Simulation summary

[HSE06@PBE] GeC3O8 [C2]: computed band gap = 6.0 eV